Compound & Symmetry & System & experiment & Method & Remark & Result \\
\hline
K$_{2}$La$_{2}$Sn$_{3}$O$_{10}$ & I4/mmm & - & - & DFT (PBE) & - & E$_{f}$ -2.15 eV/atom \\
TiGeSi & Fdd2 & - & - & DFT-LDA & - & mean atomic volume 14.3 Å3/atom \\
CdZnSn2O6 & R3 & -1.5% biaxial strain in the (10-10) plane & - & DFT (PBEsol) & - & mean atomic volume 12.0 Å3/atom \\
InAlGe & P6$_{3}$/mmc & pressurized to 2 GPa & - & DFT (PBEsol) & - & calculated bandgap energy 0.00 eV \\
chalcopyrite AgInS2 & I-42d & -2% biaxial strain in the (110) plane & unstrained AgInS2 (chalcopyrite, I-42d): a = 5.828, c = 11.19 Å (298 K, low-temperature form), density 4.97 g/cm³ & r2SCAN meta-GGA & - & a 5.904 angstrom; cell length c 11.10 angstrom; theoretical density 4.927 g/cc; ⟨d$_{NN}$⟩ 2.486 angstrom; min. Ag–1NN distance 2.545 angstrom; longest Ag–X distance (X = first-shell neighbor) 2.549 angstrom \\
In$_{2}$Ga$_{3}$PAs$_{4}$ & R3m & pressurized to 6 GPa & - & revTPSS & - & calculated smallest direct gap 0.545 eV \\
Rb$_{2}$LiBiCl$_{6}$ & P4/mmm & - & - & DFT (PBEsol) & without LO-TO splitting & highest optical phonon frequency at Γ 256 cm-1 \\
Ta$_{5}$As$_{6}$ & P6$_{3}$/mcm & - & - & DFT (PBE) & - & near-Fermi-level density of states (DOS, window half-width ≈ 0.4 eV) 0.465 states/eV per atom \\
Hf$_{3}$NbO$_{8}$ & P$\bar{4}$m2 & (001)-plane biaxial strain: -1% & - & r2SCAN meta-GGA & doubtful: the average over energy may be far from the value at the Fermi level itself, and can even change the other way & near-Fermi-level density of states (DOS, window half-width ≈ 0.4 eV) 0.262 states/eV per atom \\
CaPbZr2O6 & Pmm2 & - & - & DFT-LDA & doubtful & average electron effective mass 0.90 m₀ \\
MoCr$_{3}$O$_{8}$ & Cmmm & - & - & DFT (PBE) & - & mean atomic volume 10.2 Å3/atom \\
InAl$_{2}$As$_{2}$Sb & Imm2 & - & - & PBE+D3(BJ) & - & calculated smallest direct gap 0.667 eV \\